First-principles data

intermetallic Y2Pt4In3 [P-3m1], with the lattice vectors of Y2Co4In3
functional: r²SCAN-L
average DOS within approximately ±0.2 eV of the Fermi level: 0.398 states/eV per atom

vanadium molybdenum silicide VMo5Si2 [P-4m2]
functional: TM
average DOS within approximately ±0.2 eV of the Fermi level: 0.493 states/eV per atom

strontium lithium germanide SrLi4Ge3 [P4/mmm]
functional: DFT-r2SCAN
average DOS within approximately ±0.2 eV of the Fermi level: 0.439 states/eV per atom

Nb6InGa [Pm-3]
functional: HSE03
remark: doubtful: the cell's symmetry or starting geometry may have kept it from a lower structure
average DOS within approximately ±0.2 eV of the Fermi level: 1.172 states/eV per atom

GaIn3As3P [P4/mmm], -1.2% (001) biaxial strain
functional: PBEsol+D3(BJ)
average DOS within approximately ±0.2 eV of the Fermi level: 0.539 states/eV per atom

intermetallic TiNiAgAl [F-43m]
functional: DFT-r2SCAN
average DOS within approximately ±0.2 eV of the Fermi level: 0.527 states/eV per atom
average band velocity magnitude at EF: 2.353 10⁵ m/s

intermetallic Mg6Pd2AlGa [Pmm2], uniaxial ε_[010] = +1%, ε⊥ = 0
functional: DFT-HSE06
average DOS within approximately ±0.2 eV of the Fermi level: 0.303 states/eV per atom
uniaxial stress σ (positive in tension): 0.990 GPa

intermetallic Hg5Al2 [I4/mmm], at a pressure of 2.5 GPa
functional: OFR2
average DOS within approximately ±0.2 eV of the Fermi level: 0.355 states/eV per atom

NiAs-type AlP [P63/mmc], -1.5% biaxial strain in the (11-20) plane
functional: MN15-L
average DOS within approximately ±0.2 eV of the Fermi level: 0.069 states/eV per atom

strontium tin antimonide Sr2SnSb2 [Immm]
functional: BLYP
average DOS within approximately ±0.2 eV of the Fermi level: 0.358 states/eV per atom

vanadium nickel silicide VNiSi [P-62m]
functional: PBEsol+SOC
remark: not the ground state
average DOS within approximately ±0.2 eV of the Fermi level: 0.922 states/eV per atom
maximum spin magnetic moment on a single atom: 0.739 Bohr magnetons
maximum absolute site-resolved orbital moment m_orb: 0.011 Bohr magnetons

Rh4Ir [R-3m]
functional: HSEsol
average DOS within approximately ±0.2 eV of the Fermi level: 0.886 states/eV per atom

intermetallic Mg5Pd4Ni [P4/mmm]
functional: DFT (LDA)
remark: doubtful
average DOS within approximately ±0.2 eV of the Fermi level: 0.340 states/eV per atom

intermetallic Mn2CoIn [F-43m]
functional: rSCAN
remark: doubtful
average DOS within approximately ±0.2 eV of the Fermi level: 0.395 states/eV per atom
average band velocity magnitude at EF: 2.806 10⁵ m/s
spin polarisation near the Fermi level: 46.63 %
maximum spin magnetic moment on a single atom: 3.445 Bohr magnetons

tantalum carbide Ta3C4 [Immm]
functional: DFT (LDA)
remark: doubtful: the cell's symmetry or starting geometry may have kept it from a lower structure
average DOS within approximately ±0.2 eV of the Fermi level: 0.399 states/eV per atom

intermetallic MoFeIr2 [P4/mmm], uniaxially strained by -1.2% along [001]
functional: optB86b-vdW
average DOS within approximately ±0.2 eV of the Fermi level: 0.782 states/eV per atom
average band velocity magnitude at EF: 3.919 10⁵ m/s
strain energy Es: 2.662 meV per atom
uniaxial stress σ (positive in tension): -4.978 GPa

Heusler InNi2U, +1.2% (001) biaxial strain
functional: DFT (LDA)
average DOS within approximately ±0.2 eV of the Fermi level: 1.479 states/eV per atom
average band velocity magnitude at EF: 1.866 10⁵ m/s
strain energy Es: 3.787 meV per atom
mean in-plane stress (negative in compression): 3.161 GPa

Al4InN2As3 [I-4m2]
functional: DFT (LDA)
average DOS within approximately ±0.2 eV of the Fermi level: 0.125 states/eV per atom
shear modulus (VRH average): 36.68 GPa
E_Hill: 97.80 GPa
C11: 144.4 GPa
C12: 84.44 GPa
C13: 81.37 GPa

intermetallic PdAl2 [Fm-3m]
functional: r²SCAN+D3(BJ)-ATM
average DOS within approximately ±0.2 eV of the Fermi level: 0.365 states/eV per atom
average band velocity magnitude at EF: 11.12 10⁵ m/s

FePd6Ru [P4/mmm]
functional: TM
average DOS within approximately ±0.2 eV of the Fermi level: 1.386 states/eV per atom
spin polarisation near the Fermi level: -23.07 %
maximum spin magnetic moment on a single atom: 3.284 Bohr magnetons

intermetallic YRuPt [Imma]
functional: DFT-PBEsol
average DOS within approximately ±0.2 eV of the Fermi level: 0.727 states/eV per atom

intermetallic SrCd5Bi4 [P-3m1], uniaxially strained by -1% along [11-20]
functional: SOGGA
average DOS within approximately ±0.2 eV of the Fermi level: 0.270 states/eV per atom

intermetallic Rh6Pt [C2/m], uniaxially strained by +1.6% along [010]
functional: DFT-HSE06
average DOS within approximately ±0.2 eV of the Fermi level: 0.904 states/eV per atom
strain energy Es: 3.612 meV per atom
uniaxial stress σ (positive in tension): 5.311 GPa

intermetallic Hf4Co2NiPt [Pm], at a pressure of 20 GPa
functional: DFT-r2SCAN
average DOS within approximately ±0.2 eV of the Fermi level: 0.611 states/eV per atom

BaMn2Pb2 [I4/mmm]
functional: WC
average DOS within approximately ±0.2 eV of the Fermi level: 0.412 states/eV per atom
maximum spin magnetic moment on a single atom: 3.656 Bohr magnetons

intermetallic Pd2CuSn [Pmmn]
functional: DFT-PBEsol
average DOS within approximately ±0.2 eV of the Fermi level: 0.387 states/eV per atom
structural energy difference relative to the Pmma form: -54.79 meV per atom

lead tin zinc selenide PbSnZn2Se4 [R3m]
functional: DFT-HSE06
average DOS within approximately ±0.2 eV of the Fermi level: 0.039 states/eV per atom

Ba2SbGeAs [P21/m]
functional: DFT (LDA)
remark: doubtful
average DOS within approximately ±0.2 eV of the Fermi level: 0.139 states/eV per atom

barium zirconium palladium antimonide BaZrPd2Sb2 [P-3m1]
functional: DFT-r2SCAN
average DOS within approximately ±0.2 eV of the Fermi level: 0.447 states/eV per atom

BaNiPdP4 [I-4m2], -1% uniaxial strain along [100]
functional: HSEsol
average DOS within approximately ±0.2 eV of the Fermi level: 0.232 states/eV per atom
strain energy Es: 0.503 meV per atom
uniaxial stress σ (positive in tension): -0.648 GPa

rubidium silver bromide RbAgBr3 [I4/m]
functional: DFT-PBEsol
average DOS within approximately ±0.2 eV of the Fermi level: 0.232 states/eV per atom

intermetallic Cd2RhAl3 [R-3m], at a pressure of 10 GPa
functional: BLYP
average DOS within approximately ±0.2 eV of the Fermi level: 0.330 states/eV per atom